DFT results

Formula; Symmetry; System; Functional; Remark; Result
NaCrSe2; P-3m1, #164; neutral sodium-site vacancy, 36-atom cell; LDA; -; "net spin magnetization integrated over the cell 26 μB; largest atomic spin magnetic moment 2.958 μB"
Sr-åkermanite (Sr2MgSi2O7); -; substitutional gold on the magnesium site, 1 in 4; r²SCAN+D3(BJ)-ATM; -; "net spin magnetization integrated over the cell 1 μB; largest atomic spin magnetic moment 0.326 μB"
Ba5Bi2O2; P4/mmm, #123; neutral barium-site vacancy (13-fold site), 36-atom cell; DD-RSH-CAM; doubtful; net spin magnetization integrated over the cell 2 μB
MgNi2; Fd-3m; Mn substituting for Ni, 1 in 16; PBEsol; doubtful; net spin magnetization integrated over the cell 3.011 μB
alpha-MoO3; -; substitutional manganese on the molybdenum site, 25% Mn; LDA+U; -; "net spin magnetization integrated over the cell 1 μB; largest atomic spin magnetic moment 1.387 μB"
Sb2Se2Te; R-3m, #166; substitutional vanadium on the antimony site, 1 in 14; r²SCAN+rVV10; -; "net spin magnetization integrated over the cell 2 μB; largest atomic spin magnetic moment 2.265 μB"
Sn3Br2I4; P-3m1, #164; substitutional selenium on the bromine site, 25% Se; r²SCAN+rVV10; doubtful: the moment doesn't fit the electron count, so bands are partly filled on this k-mesh; "net spin magnetization integrated over the cell 0.520 μB; largest atomic spin magnetic moment 0.221 μB"
Ba3W2O9; R-3c, #167; substitutional arsenic on the tungsten site, 1 in 4; r2SCAN; -; "net spin magnetization integrated over the cell 1 μB; largest atomic spin magnetic moment 0.175 μB"